First-principles data

formula	symmetry	system	method	remark	result
TiZrZn2	Fm-3m, No. 225	in the HfZrZn2 lattice	HSE06	doubtful	mean Fermi velocity ⟨vF⟩ 3.399 10⁵ m/s
MgAl3	Pm-3m, No. 221	in the MgGa3 lattice	HSE06	doubtful	mean Fermi velocity ⟨vF⟩ 14.66 10⁵ m/s
Mn3Ni	Pm-3m	-	LAK	doubtful	mean Fermi velocity ⟨vF⟩ 2.912 10⁵ m/s
NbAu	Pmma, No. 51	in the NbPt lattice	r2SCAN+SOC	doubtful	mean Fermi velocity ⟨vF⟩ 4.470 10⁵ m/s
CaAg2In	P4/mmm	-	LDA	doubtful	mean Fermi velocity ⟨vF⟩ 7.468 10⁵ m/s
W2RuNi	Pmm2, No. 25	under uniaxial strain of +2% in the [001] direction, other dimensions fixed	PBEsol	-	mean Fermi velocity ⟨vF⟩ 3.427 10⁵ m/s; strain-induced change in total energy 7.706 meV per atom; axial stress under uniaxial loading (tensile positive) 8.746 GPa
LaPt3	Pm-3m	on the lattice of LaSn3	HSE06	doubtful	mean Fermi velocity ⟨vF⟩ 6.621 10⁵ m/s
Nb2MoZn	P4/mmm	-2.25% uniaxial strain along [110], other dimensions held	r2SCAN	doubtful	mean Fermi velocity ⟨vF⟩ 4.364 10⁵ m/s
WAg2Cu	P4/mmm, No. 123	-	PBEsol	doubtful	mean Fermi velocity ⟨vF⟩ 4.437 10⁵ m/s
Ca2LaSc	P4mm, No. 99	-	rMS-RPBEl	doubtful	mean Fermi velocity ⟨vF⟩ 1.533 10⁵ m/s
Ag2SiSn	P4/mmm, No. 123	-	HSE06	doubtful	mean Fermi velocity ⟨vF⟩ 11.50 10⁵ m/s
TiNbMoCo	F-43m	-	BEEF-vdW	doubtful	mean Fermi velocity ⟨vF⟩ 3.183 10⁵ m/s